Simulation summary

Crystal	Symmetry	Case	Theory	Result
RuNiGaAl	P4mm	-	GGA-PBE	near-Fermi-level density of states (DOS, window half-width ≈ 0.2 eV) 0.345 states/eV per atom; mean carrier speed at the Fermi energy 5.315 10⁵ m/s
VTi$_{3}$Si$_{2}$Ge$_{2}$	Pm	under biaxial strain of -1.2% in the (010) plane	LAK	near-Fermi-level density of states (DOS, window half-width ≈ 0.2 eV) 0.467 states/eV per atom